At the r²SCAN+rVV10 level, CsMn₄AsTe₃ (space group Amm2) shows a highest magnetic moment on any atom of 4.04 μB, a magnetization of 0.00 T and an energetic preference for ferromagnetism over the lowest-lying alternative ordering of -372 meV per magnetic atom.